Relaxed structures from a DFT study of these cases:
- tetraisopropoxohafnium adsorbed on a full inhibitor layer of aniline (bound by aniline + OH* → C6H6N* + H2O; 4.2 per nm²) on amorphous HfO2 with 6.7 OH per nm²
- the reaction [C6H6N]* + Hf(OiPr)4 → OiPr* + [C6H6N]Hf(OiPr)3 (Hf(OiPr)4 = tetraisopropoxohafnium) at a full inhibitor layer of aniline (bound by aniline + OH* → C6H6N* + H2O; 4.2 per nm²) on amorphous HfO2 with 6.7 OH per nm²
- the reaction O-H* + Hf(OiPr)4 → O-Hf(OiPr)3* + iPrOH (Hf(OiPr)4 = tetraisopropoxohafnium) at a full inhibitor layer of aniline (bound by aniline + OH* → C6H6N* + H2O; 4.2 per nm²) on amorphous HfO2 with 6.7 OH per nm²
- tetraisopropoxohafnium adsorbed on a full inhibitor layer of aniline (bound by aniline + OH* → C6H6N* + H2O; 4.2 per nm²), less one molecule per cell, on amorphous HfO2 with 6.7 OH per nm²
- the reaction [C6H6N]* + Hf(OiPr)4 → OiPr* + [C6H6N]Hf(OiPr)3 (Hf(OiPr)4 = tetraisopropoxohafnium) at a full inhibitor layer of aniline (bound by aniline + OH* → C6H6N* + H2O; 4.2 per nm²), less one molecule per cell, on amorphous HfO2 with 6.7 OH per nm²
- the reaction O-H* + Hf(OiPr)4 → O-Hf(OiPr)3* + iPrOH (Hf(OiPr)4 = tetraisopropoxohafnium) at a full inhibitor layer of aniline (bound by aniline + OH* → C6H6N* + H2O; 4.2 per nm²), less one molecule per cell, on amorphous HfO2 with 6.7 OH per nm²

They can include metastable forms and reference structures, such as a clean host or a free molecule. Learned potentials proposed many of the starting structures, and made any amorphous part.

A slab (C42H67Hf29N5O62), relaxed in r2SCAN+rVV10 with the first 49 atoms held:
205
Lattice="11.0452 0 0 -0.3012 10.8186 0 0 0 35" pbc="T T F"
H 3.936 6.808 6
O 4.147 7.473 6.655
H 0.503 1.544 7.021
H 2.618 3.776 7.005
O 1.034 0.885 7.479
O 1.971 3.436 7.627
H 6.892 8.544 7.691
O 1.544 9.102 7.87
O 9.528 8.735 8.066
Hf 3.057 7.979 8.209
H 4.377 10.627 8.22
O 2.018 6.307 8.3
O 4.565 9.685 8.311
O 6.901 8.257 8.61
Hf -0.088 9.996 8.559
O 10.165 4.413 8.75
Hf 2.333 1.742 8.914
O 4.261 1.958 8.916
Hf 1.026 4.792 8.981
H 6.879 6.044 8.958
O 9.872 0.572 9.287
O 6.962 5.309 9.578
O 7.571 2.533 9.751
Hf 8.725 8.243 9.782
O 1.72 0.124 9.932
Hf 5.617 9.168 10.042
O 1.548 3.061 10.13
Hf 8.717 4.309 10.109
O 3.958 7.954 10.117
Hf 5.618 2.347 10.356
O 9.403 6.454 10.389
O 10.53 9.066 10.431
O 5.564 0.263 10.567
Hf 8.797 1.012 10.78
O 7.66 9.826 10.836
O 0.983 5.385 10.872
O 5.046 4.194 10.951
O 6.887 7.56 10.973
O 9.74 2.813 11.216
Hf 6.206 5.764 11.69
O 1.466 8.172 11.661
Hf 0.733 10.249 11.7
Hf -0.152 6.857 11.828
Hf 0.517 3.438 11.92
O 7.726 4.499 11.956
O 4.279 2.079 12.061
O 6.846 1.814 12.203
Hf 3.387 7.977 12.179
O 5.192 9.052 12.168
O 9.96 0.188 12.264
O 1.002 1.493 12.35
O 4.179 6.126 12.352
Hf 5.15 0.293 12.649
O 10.276 5.037 12.582
O 2.79 10.184 12.552
Hf 4.046 3.955 12.816
O 9.395 8.11 12.794
Hf 7.373 8.694 12.759
O 2.073 4.037 13.154
O 6.747 6.888 13.478
O 6.698 10.46 13.515
Hf 7.476 3.152 13.566
O 5.807 4.338 13.616
O 0.433 9.918 13.723
O 0.368 6.871 13.907
Hf 10.771 1.071 13.985
O -0.056 3.152 14.187
O 8.846 1.754 14.312
O 2.998 8.1 14.261
O 4.448 0.026 14.567
Hf 10.231 5.147 14.562
Hf 10.143 8.613 14.746
O 3.868 2.823 14.798
O 8.284 4.703 14.821
Hf 2.215 10.075 14.783
O 6.485 1.902 14.943
O 7.923 8.747 14.884
H 5.703 4.952 15.007
O 1.573 1.232 15.081
Hf 1.873 3.343 15.096
Hf 7.896 0.151 15.181
O 3.223 5.252 15.208
Hf 7.476 6.661 15.381
Hf 1.891 6.804 15.368
O 9.616 10.537 15.375
O 9.486 6.827 15.604
O 0.757 5.014 15.782
O 0.944 8.637 15.836
Hf 4.847 1.489 15.907
O 5.819 5.381 15.931
H 7.585 3.361 16.59
O 6.501 0.157 16.712
N 3.083 10.696 16.873
Hf 4.162 4.855 17.008
O 2.569 3.455 17.144
H 3.84 10.057 17.129
H 0.804 0.524 17.232
N 6.871 7.419 17.259
N 2.782 6.71 17.406
H 3.541 7.391 17.485
H 9.338 8.43 17.464
H 6.251 10.409 17.501
H 5.975 7.071 17.583
N 5.172 2.879 17.663
C 7.599 3.269 17.665
H 2.198 2.905 17.849
H 9.693 3.694 17.801
H 0.481 5.472 17.955
C 2.783 0.358 18.055
C 1.432 0.733 18.089
C 7.285 8.413 18.111
C 8.597 8.917 18.087
C 6.411 3.003 18.35
H 4.487 2.601 18.369
C 8.786 3.471 18.358
C 1.874 7.029 18.45
C 0.687 6.309 18.61
N 4.964 5.553 18.834
H 5.979 5.603 18.877
C 8.986 9.944 18.931
H 10.015 10.276 18.894
H 5.397 8.561 19.147
C 6.4 8.975 19.061
H 4.592 0.266 19.222
C 3.548 0.571 19.216
C 0.904 1.379 19.205
H 10.905 1.672 19.202
H 3.058 8.654 19.202
C 2.132 8.099 19.306
C 10.822 6.677 19.59
C 6.454 2.926 19.747
C 8.821 3.411 19.747
H 2.673 4.502 19.677
H 9.895 6.122 19.679
C 8.099 10.508 19.843
C 6.808 9.994 19.915
C 4.427 5.682 20.109
C 3.009 1.2 20.331
C 1.686 1.634 20.327
H 5.533 2.76 20.298
H 9.738 3.593 20.297
C 1.222 8.46 20.286
C 7.642 3.134 20.431
C 3.194 5.087 20.429
C 0.032 7.755 20.43
H 8.712 0.497 20.494
H 6.105 10.388 20.642
H 6.053 6.839 20.912
H 1.446 9.306 20.925
C 5.089 6.39 21.127
H 3.633 1.367 21.204
H 1.257 2.133 21.187
H 10.343 8.056 21.166
H 8.472 5.83 21.367
H 7.637 3.103 21.516
H 10.552 10.472 21.58
C 2.616 5.251 21.679
H 1.646 4.805 21.881
H 6.16 1.183 22.241
C 8.372 6.086 22.421
C 4.515 6.536 22.381
H 8.159 7.155 22.499
C 10.413 10.749 22.633
O 10.308 1.287 22.657
C 3.269 5.984 22.665
H 8.399 9.965 22.675
H 5.699 3.651 22.753
H 7.514 5.537 22.82
H 10.483 6.278 22.78
H 1.758 0.401 22.929
O 9.913 4.341 23.009
H 5.048 7.094 23.144
C 9.63 5.719 23.188
H 9.635 8.824 23.229
C 9.329 9.872 23.237
C 5.933 0.936 23.281
H 1.028 9.551 23.334
H 4.873 0.683 23.358
C 0.686 10.588 23.373
H 6.518 0.059 23.562
H 2.82 6.111 23.643
Hf 9.538 2.625 23.827
C 5.487 3.361 23.786
H 4.413 3.187 23.87
O 7.655 2.382 24.108
C 6.272 2.119 24.174
H 9.148 10.161 24.278
H 0.863 0.055 24.422
H 1.791 2.639 24.38
H 5.746 4.202 24.432
C 9.492 6.029 24.672
H 9.298 7.089 24.841
H 1.379 4.244 25.001
H 8.655 5.463 25.095
H 6.035 1.857 25.215
H 10.401 5.754 25.211
C 1.679 3.234 25.291
O 10.446 2.498 25.526
H 2.652 3.292 25.783
C 0.632 2.617 26.207
H 0.957 1.603 26.482
H 0.118 4.441 27.232
C 0.437 3.425 27.477
H 1.367 3.482 28.045
H 10.717 2.969 28.106

A slab (C42H67Hf29N5O62), relaxed in r2SCAN+rVV10 with the first 49 atoms held:
205
Lattice="11.0452 0 0 -0.3012 10.8186 0 0 0 35" pbc="T T F"
H 3.936 6.808 6
O 4.147 7.473 6.655
H 0.503 1.544 7.021
H 2.618 3.776 7.005
O 1.034 0.885 7.479
O 1.971 3.436 7.627
H 6.892 8.544 7.691
O 1.544 9.102 7.87
O 9.528 8.735 8.066
Hf 3.057 7.979 8.209
H 4.377 10.627 8.22
O 2.018 6.307 8.3
O 4.565 9.685 8.311
O 6.901 8.257 8.61
Hf -0.088 9.996 8.559
O 10.165 4.413 8.75
Hf 2.333 1.742 8.914
O 4.261 1.958 8.916
Hf 1.026 4.792 8.981
H 6.879 6.044 8.958
O 9.872 0.572 9.287
O 6.962 5.309 9.578
O 7.571 2.533 9.751
Hf 8.725 8.243 9.782
O 1.72 0.124 9.932
Hf 5.617 9.168 10.042
O 1.548 3.061 10.13
Hf 8.717 4.309 10.109
O 3.958 7.954 10.117
Hf 5.618 2.347 10.356
O 9.403 6.454 10.389
O 10.53 9.066 10.431
O 5.564 0.263 10.567
Hf 8.797 1.012 10.78
O 7.66 9.826 10.836
O 0.983 5.385 10.872
O 5.046 4.194 10.951
O 6.887 7.56 10.973
O 9.74 2.813 11.216
Hf 6.206 5.764 11.69
O 1.466 8.172 11.661
Hf 0.733 10.249 11.7
Hf -0.152 6.857 11.828
Hf 0.517 3.438 11.92
O 7.726 4.499 11.956
O 4.279 2.079 12.061
O 6.846 1.814 12.203
Hf 3.387 7.977 12.179
O 5.192 9.052 12.168
O 9.961 0.188 12.263
O 1.001 1.493 12.349
O 4.178 6.126 12.351
Hf 5.15 0.293 12.649
O 10.276 5.037 12.581
O 2.79 10.184 12.552
Hf 4.046 3.955 12.816
O 9.395 8.11 12.792
Hf 7.374 8.694 12.758
O 2.073 4.036 13.153
O 6.746 6.888 13.477
O 6.696 10.46 13.515
Hf 7.477 3.151 13.568
O 5.807 4.337 13.616
O 0.434 9.919 13.722
O 0.368 6.872 13.905
Hf 10.771 1.071 13.984
O -0.056 3.152 14.186
O 8.847 1.752 14.308
O 2.998 8.101 14.26
O 4.448 0.026 14.568
Hf 10.231 5.147 14.561
Hf 10.144 8.613 14.746
O 3.868 2.824 14.805
O 8.285 4.7 14.823
Hf 2.215 10.078 14.784
O 6.488 1.904 14.946
O 7.925 8.748 14.882
H 5.709 4.947 15.004
O 1.572 1.233 15.08
Hf 1.873 3.343 15.097
Hf 7.896 0.151 15.181
O 3.223 5.252 15.204
Hf 7.474 6.661 15.379
Hf 1.894 6.805 15.368
O 9.616 10.537 15.374
O 9.487 6.826 15.602
O 0.757 5.016 15.781
O 0.944 8.638 15.836
Hf 4.848 1.487 15.91
O 5.822 5.377 15.928
H 7.581 3.391 16.628
O 6.501 0.156 16.712
N 3.082 10.709 16.877
Hf 4.163 4.85 17.002
O 2.56 3.461 17.148
H 3.831 10.06 17.132
H 0.805 0.553 17.239
N 6.869 7.427 17.251
N 2.797 6.71 17.402
H 9.332 8.449 17.436
H 3.566 7.38 17.478
H 6.253 10.41 17.503
H 5.981 7.067 17.586
N 5.159 2.871 17.67
C 7.585 3.272 17.701
H 2.199 2.898 17.847
H 9.678 3.696 17.869
H 0.456 5.539 17.921
C 2.779 0.361 18.065
C 1.431 0.741 18.102
C 7.286 8.421 18.103
C 8.595 8.931 18.067
H 4.467 2.589 18.368
C 6.393 2.985 18.37
C 8.767 3.457 18.411
C 1.893 7.049 18.443
C 0.679 6.367 18.581
N 4.992 5.558 18.81
H 6.009 5.582 18.833
C 8.99 9.953 18.915
H 10.017 10.286 18.87
C 6.408 8.975 19.064
H 4.587 0.246 19.233
C 3.543 0.552 19.231
C 0.898 1.356 19.234
H 10.899 1.649 19.234
H 3.12 8.63 19.216
H 5.408 8.558 19.157
C 2.173 8.107 19.305
C 10.808 6.769 19.542
H 9.856 6.253 19.612
H 2.704 4.541 19.708
C 6.423 2.871 19.765
C 8.789 3.355 19.798
C 8.111 10.506 19.842
C 6.822 9.99 19.921
C 4.489 5.688 20.098
H 5.498 2.687 20.303
C 1.26 8.497 20.271
C 2.999 1.148 20.362
C 1.674 1.577 20.367
H 9.706 3.509 20.358
C 3.258 5.11 20.45
C 0.045 7.835 20.389
H 8.731 0.486 20.5
C 7.606 3.054 20.465
H 6.126 10.377 20.658
H 6.157 6.813 20.858
H 1.497 9.335 20.917
C 5.195 6.374 21.101
H 10.359 8.16 21.117
H 3.619 1.288 21.241
H 1.238 2.042 21.244
H 7.595 2.977 21.548
H 10.4 10.324 21.648
C 2.73 5.261 21.723
H 8.036 5.429 21.722
H 10.527 5.492 21.779
H 1.77 4.811 21.956
H 8.625 7.071 21.998
H 5.95 1.151 22.323
C 8.568 6.068 22.427
C 4.668 6.513 22.376
O 10.237 1.169 22.713
C 9.947 5.499 22.709
C 3.427 5.97 22.697
H 8.214 9.959 22.739
C 10.271 10.613 22.699
H 5.732 3.633 22.895
H 1.625 0.196 23.005
O 9.821 4.164 23.136
H 5.235 7.052 23.128
H 9.36 8.741 23.322
C 9.134 9.807 23.307
C 5.728 0.898 23.364
H 7.983 6.119 23.35
H -0.053 7.272 23.368
H 0.853 9.35 23.376
C 0.537 10.393 23.438
H 4.652 0.736 23.464
H 5.941 10.787 23.61
H 3.019 6.084 23.694
C 10.722 6.288 23.75
Hf 9.469 2.469 23.935
C 5.517 3.343 23.927
H 4.432 3.268 24.033
H 0.599 5.764 24.004
O 7.588 2.158 24.185
C 6.19 2.026 24.273
H 8.964 10.125 24.341
H 0.421 10.66 24.492
H 5.87 4.142 24.582
H 10.128 6.41 24.661
H 1.924 2.014 24.988
H 1.534 3.742 24.95
H 5.947 1.763 25.313
O 10.406 2.317 25.613
C 1.697 2.883 25.608
H 2.563 3.095 26.24
C 0.453 2.632 26.448
H -0.065 4.707 26.679
H 0.63 1.764 27.098
C 0.101 3.831 27.312
H 10.237 3.637 27.881
H 0.909 4.058 28.011

A slab (C42H67Hf29N5O62), relaxed in r2SCAN+rVV10 with the first 49 atoms held:
205
Lattice="11.0452 0 0 -0.3012 10.8186 0 0 0 35" pbc="T T F"
H 3.936 6.808 6
O 4.147 7.473 6.655
H 0.503 1.544 7.021
H 2.618 3.776 7.005
O 1.034 0.885 7.479
O 1.971 3.436 7.627
H 6.892 8.544 7.691
O 1.544 9.102 7.869
O 9.528 8.735 8.066
Hf 3.057 7.979 8.209
H 4.377 10.627 8.22
O 2.018 6.307 8.3
O 4.565 9.685 8.311
O 6.901 8.257 8.61
Hf -0.088 9.996 8.559
O 10.165 4.413 8.75
Hf 2.333 1.742 8.914
O 4.261 1.958 8.916
Hf 1.026 4.792 8.981
H 6.879 6.044 8.958
O 9.872 0.572 9.287
O 6.962 5.309 9.578
O 7.571 2.533 9.751
Hf 8.725 8.243 9.782
O 1.72 0.124 9.932
Hf 5.617 9.168 10.042
O 1.548 3.061 10.13
Hf 8.717 4.309 10.109
O 3.958 7.954 10.117
Hf 5.618 2.347 10.356
O 9.403 6.454 10.389
O 10.53 9.066 10.431
O 5.564 0.263 10.567
Hf 8.797 1.012 10.78
O 7.66 9.826 10.836
O 0.983 5.385 10.872
O 5.046 4.194 10.951
O 6.887 7.56 10.973
O 9.74 2.813 11.216
Hf 6.206 5.764 11.69
O 1.466 8.172 11.661
Hf 0.733 10.249 11.7
Hf -0.152 6.857 11.828
Hf 0.517 3.438 11.92
O 7.726 4.499 11.956
O 4.279 2.079 12.061
O 6.846 1.814 12.203
Hf 3.387 7.977 12.179
O 5.192 9.052 12.168
O 9.977 0.182 12.25
O 1.008 1.505 12.382
O 4.13 6.14 12.359
O 10.3 5.044 12.618
O 2.785 10.168 12.594
Hf 5.169 0.322 12.66
Hf 3.997 3.951 12.733
O 9.391 8.101 12.779
Hf 7.353 8.701 12.762
O 2.035 4.118 13.208
O 6.729 6.903 13.444
O 5.76 4.388 13.518
O 6.65 10.464 13.548
Hf 7.397 3.182 13.615
O 0.42 9.892 13.741
O 0.405 6.898 13.927
Hf 10.71 1.053 13.99
O 8.789 1.744 14.268
O -0.07 3.116 14.272
O 3.013 8.085 14.326
O 4.387 0.26 14.55
O 3.844 2.965 14.578
Hf 10.318 5.121 14.585
Hf 10.059 8.606 14.731
O 8.336 4.702 14.773
O 7.924 8.74 14.846
Hf 2.249 10.158 14.751
O 6.415 2.011 15.043
O 1.546 1.156 15.098
Hf 1.919 3.187 15.14
H 5.486 5.072 15.125
Hf 7.833 0.192 15.206
Hf 7.425 6.594 15.348
O 9.56 10.544 15.377
Hf 1.813 6.999 15.461
O 9.521 6.793 15.588
O 1.047 5.027 15.687
O 5.735 5.571 15.928
O 0.902 8.641 15.934
Hf 4.673 1.727 15.989
H 7.25 3.903 16.587
O 6.467 0.093 16.719
N 3.194 10.663 16.799
O 3.015 3.021 16.885
H 4.061 10.123 16.853
H 9.655 4.046 17.119
N 3.035 6.288 17.249
N 7.011 7.453 17.233
H 3.897 6.834 17.29
H 9.596 8.126 17.443
H 0.982 0.424 17.5
C 7.641 3.403 17.457
H 6.081 7.186 17.538
H 6.327 10.401 17.529
C 8.991 3.471 17.761
H 0.68 5.216 17.863
N 5.388 2.624 17.951
C 3.009 0.047 18.104
Hf 3.917 4.334 18.24
H 6.308 5.334 18.221
C 7.573 8.285 18.165
C 8.946 8.584 18.178
C 1.675 0.393 18.333
C 6.76 2.697 18.278
C 2.209 6.646 18.366
H 4.946 2.004 18.64
C 0.99 5.978 18.567
C 9.501 2.844 18.891
N 5.559 5.422 18.904
H 4.618 10.524 19.043
H 10.559 2.9 19.125
H 3.542 8.134 19.149
C 6.792 8.827 19.211
C 9.51 9.301 19.218
H 10.58 9.457 19.213
C 3.581 10.806 19.203
C 2.601 7.616 19.291
H 5.737 8.569 19.251
C 7.272 2.065 19.407
C 1.244 0.679 19.619
H 8.12 5.341 19.552
C 8.623 2.142 19.709
C 0.186 6.299 19.654
H 0.2 0.924 19.773
H 10.268 5.812 19.756
O 3.213 3.956 19.955
H 6.603 1.51 20.054
C 6.108 5.845 20.103
C 7.497 5.783 20.323
C 7.37 9.519 20.262
C 8.74 9.758 20.281
C 1.81 7.904 20.391
C 3.439 0.279 20.485
H 8.981 1.638 20.593
C 0.596 7.254 20.576
C 2.111 0.628 20.704
H 0.895 4.321 20.666
H 4.242 6.476 20.969
C 5.314 6.407 21.112
H 2.14 8.656 21.097
H 6.747 9.84 21.09
H 9.202 10.265 21.121
H 4.132 0.224 21.318
O 0.964 3.698 21.407
H 9.973 3.947 21.396
H -0.043 7.52 21.409
C 8.059 6.302 21.476
H 9.133 6.261 21.613
H 1.767 0.854 21.703
H 10.584 1.54 21.813
H 7.016 3.2 21.909
H 6.116 0.85 21.975
Hf 3.205 3.719 22.011
C 10.736 3.673 22.13
O 5.03 3.21 22.32
C 5.89 6.934 22.256
C 7.265 6.895 22.453
C 10.487 2.264 22.62
C 6.337 2.872 22.709
C 6.449 1.363 22.876
H 0.033 5.649 22.94
H 9.475 2.202 23.025
O 2.966 5.387 22.963
H 5.25 7.394 22.999
H 7.481 1.062 23.076
O 2.479 2.413 23.303
C 10.744 4.665 23.271
H 7.711 7.323 23.343
H 0.16 2.006 23.396
H 1.576 7.594 23.417
H 3.194 10.767 23.458
H 3.29 7.979 23.597
H 5.827 1.026 23.709
H 9.736 4.758 23.683
H 6.623 4.67 23.864
C 6.718 3.593 23.992
H 0.369 4.316 24.057
C 2.449 7.457 24.058
C 2.757 5.977 24.227
H 1.566 10.769 24.152
C 2.9 0.273 24.313
H 7.752 3.364 24.264
C 2.96 1.787 24.47
H 4.011 2.077 24.629
H 1.877 5.505 24.687
H 6.073 3.272 24.814
H 4.846 6.199 24.757
H 2.245 7.92 25.025
C 3.941 5.731 25.147
H 4.132 4.66 25.239
H 2.981 10.591 25.205
H 1.104 1.946 25.566
C 2.148 2.25 25.672
H 2.181 3.337 25.76
H 3.74 6.132 26.144
H 2.538 1.817 26.596

A slab (C39H59Hf29N5O61), relaxed in r2SCAN+rVV10 with the first 49 atoms held:
193
Lattice="11.0452 0 0 -0.3012 10.8186 0 0 0 35" pbc="T T F"
H 3.936 6.808 6
O 4.147 7.473 6.655
H 0.503 1.544 7.021
H 2.618 3.776 7.005
O 1.034 0.885 7.479
O 1.971 3.436 7.627
H 6.892 8.544 7.691
O 1.544 9.102 7.869
O 9.528 8.735 8.066
Hf 3.057 7.979 8.209
H 4.377 10.627 8.22
O 2.018 6.307 8.3
O 4.565 9.685 8.311
O 6.901 8.257 8.61
Hf -0.088 9.996 8.559
O 10.165 4.413 8.75
Hf 2.333 1.742 8.914
O 4.261 1.958 8.916
Hf 1.026 4.792 8.981
H 6.879 6.044 8.958
O 9.872 0.572 9.287
O 6.962 5.309 9.578
O 7.571 2.533 9.751
Hf 8.725 8.243 9.782
O 1.72 0.124 9.932
Hf 5.617 9.168 10.042
O 1.548 3.061 10.13
Hf 8.717 4.309 10.109
O 3.958 7.954 10.117
Hf 5.618 2.347 10.356
O 9.403 6.454 10.389
O 10.53 9.066 10.431
O 5.564 0.263 10.567
Hf 8.797 1.012 10.78
O 7.66 9.826 10.836
O 0.983 5.385 10.872
O 5.046 4.194 10.951
O 6.887 7.56 10.973
O 9.74 2.813 11.216
Hf 6.206 5.764 11.69
O 1.466 8.172 11.661
Hf 0.733 10.249 11.7
Hf -0.152 6.857 11.828
Hf 0.517 3.438 11.92
O 7.726 4.499 11.956
O 4.279 2.079 12.061
O 6.846 1.814 12.203
Hf 3.387 7.977 12.179
O 5.192 9.052 12.168
O 9.981 0.192 12.245
O 1.013 1.514 12.383
O 4.142 6.146 12.362
O 10.299 5.045 12.631
O 2.782 10.171 12.587
Hf 5.162 0.323 12.664
Hf 4.008 3.949 12.735
O 9.38 8.106 12.763
Hf 7.345 8.697 12.768
O 2.045 4.123 13.201
O 5.769 4.399 13.544
O 6.718 6.89 13.469
O 6.661 10.468 13.537
Hf 7.407 3.176 13.602
O 0.416 9.906 13.732
O 0.379 6.913 13.934
Hf 10.715 1.061 13.989
O 8.797 1.748 14.271
O -0.058 3.125 14.283
O 2.987 8.092 14.331
O 3.858 2.904 14.518
O 4.393 0.219 14.552
Hf 10.326 5.114 14.599
Hf 10.043 8.612 14.713
O 8.344 4.654 14.83
O 7.916 8.731 14.84
Hf 2.238 10.169 14.757
O 6.43 2.003 15.009
O 1.549 1.174 15.105
Hf 1.96 3.195 15.121
Hf 7.831 0.188 15.203
H 5.512 4.867 15.242
Hf 7.417 6.54 15.355
O 9.558 10.548 15.358
Hf 1.78 7.028 15.483
O 9.474 6.788 15.573
O 1.078 5.044 15.671
O 0.858 8.681 15.92
Hf 4.712 1.703 15.986
O 5.724 5.326 16.086
H 7.815 3.093 16.616
O 6.396 0.105 16.661
O 3.168 3.132 16.811
N 3.153 10.721 16.822
H 3.994 10.148 16.919
N 6.917 7.478 17.15
N 3.157 6.43 17.183
H 3.894 7.141 17.191
H 9.423 8.445 17.286
H 0.976 0.664 17.489
H 6.221 10.431 17.488
H 6.107 7.034 17.573
C 7.92 2.91 17.676
H 10.034 3.277 17.683
N 5.494 2.617 17.88
Hf 4.308 4.566 17.853
H 1.087 4.93 17.989
C 7.406 8.407 18.036
C 8.725 8.885 17.987
C 2.983 0.229 18.11
C 2.18 6.773 18.182
C 1.67 0.657 18.321
C 9.163 3.037 18.29
H 6.777 5.266 18.292
C 6.784 2.628 18.444
C 1.123 5.898 18.466
H 4.868 2.204 18.583
H 3.096 8.638 18.697
N 5.943 5.447 18.847
C 2.262 7.973 18.885
C 9.2 9.782 18.931
H 10.234 10.096 18.869
C 6.587 8.899 19.077
H 4.575 10.668 19.069
C 3.854 0.191 19.212
H 5.574 8.513 19.162
C 0.162 6.248 19.404
C 1.262 1.049 19.588
O 3.418 4.44 19.556
H 10.415 5.544 19.626
H 0.236 1.36 19.732
C 9.299 2.888 19.665
H 8.408 5.393 19.728
C 6.935 2.444 19.82
C 1.284 8.329 19.799
C 7.081 9.766 20.04
C 8.394 10.22 19.973
H 10.257 3.045 20.147
C 6.354 5.856 20.092
C 0.221 7.472 20.056
H 1.354 9.283 20.305
H 6.049 2.263 20.423
C 8.173 2.577 20.419
C 3.435 0.578 20.476
C 7.711 5.789 20.456
H 9.084 0.08 20.721
C 2.131 1.016 20.673
H 4.448 6.636 20.719
H 10.484 7.762 20.747
H 6.434 10.081 20.853
C 5.463 6.406 21.028
H 4.127 0.537 21.31
H 8.251 2.456 21.493
Hf 3.097 4.553 21.513
H 1.797 1.336 21.649
C 8.15 6.211 21.697
H 3.049 8.718 21.732
H 9.206 6.141 21.941
O 1.374 3.741 21.959
H 9.76 3.75 22.254
C 5.91 6.813 22.28
H 6.098 1.414 22.401
O 4.42 3.498 22.437
O 2.779 6.238 22.398
H 6.414 3.872 22.635
C 7.249 6.714 22.634
H 10.422 2.158 22.673
H 1.126 7.357 22.769
C 2.853 8.622 22.798
C 10.327 3.198 23.001
H 5.192 7.219 22.979
C 2.171 7.294 23.105
H 2.215 9.456 23.103
C 5.607 3.374 23.192
C 0.653 3.818 23.18
H 3.8 8.712 23.334
C 5.946 1.901 23.366
H 0.515 4.88 23.432
H 7.587 7.037 23.611
H 5.131 1.39 23.885
H 9.767 3.219 23.938
H 6.859 1.783 23.954
H 1.593 2.092 24.07
C 1.433 3.148 24.301
H 2.412 3.615 24.429
H 5.13 5.097 24.396
C 5.445 4.063 24.538
C 2.2 7.005 24.598
H 1.679 6.078 24.836
H 3.236 6.912 24.935
H 4.696 3.545 25.141
H 6.39 4.064 25.086
H 0.891 3.218 25.247
H 1.73 7.82 25.154
